| Formula | Space group | System | Theory | Near-Fermi-level density of states (DOS, window half-width ≈ 0.2 eV) [states/eV per atom] |
|---|---|---|---|---|
| HfZrCSi | P4/mmm, tetragonal | (110) surface plane, 5.0 Å film | r²SCAN+SOC | 0.203 |